First-principles data

- CeIrSn intermetallic (No. 189), Fe_Ir (next to 3 Ce and 6 Sn), sublattice concentration 1/9: GGA-PBEsol net μ_spin per cell 0.000 μB, maximum site-projected spin moment 0.000 μB
- Sr2LaCu9 intermetallic (No. 12), Zn_Cu (site 3 of 3), sublattice concentration 1/27: GGA-PBEsol substitutional energy -0.28 eV
- gold germanide Au3Ge2 (No. 2), (1 0 0) slab, slab thickness = 4.9 Å: GGA-PBEsol computed bandgap energy 0.00 eV
- lutetium scandium niobium silicide LuSc3Nb4Si4 (No. 107): r²SCAN computed bandgap energy 0.00 eV